Calculated properties

Crystal & Case & Theory & Remark & Electrostatic potential step (vacuum above minus below) [V] \\
\hline
van der Waals bilayer of monolayer H-MoTe$_2$ on polar monolayer CuGaP$_2$Se$_6$ & √3×√3 on 1×1 cells, rotated by 30°, the polar layer strained to fit, the polar layer's dipole away from H-MoTe2, which lies on its side without the Cu & optB86b-vdW & not checked against measurements; the polarity is only the starting one, as the polar layer doesn't keep both & -0.046 \\
single-layer GaSe stacked on polar single-layer Al$_2$Se$_3$ with the α-In$_2$Se$_3$ structure & 1×1 GaSe on the tetrahedral side of a 1×1 polar layer strained to match, P toward GaSe & HSE06-D3(BJ) on r2SCAN+rVV10 geometries & not checked against measurements & 1.900 \\
single-layer Bi$_2$Se$_3$ on top of polar single-layer α-In$_2$Se$_3$ & (1×1)/(1×1) heterostructure, polar layer lattice-matched by strain and polarized away from the Bi$_2$Se$_3$ on its six-coordinate side & r2SCAN+rVV10 & not checked against measurements & -1.216 \\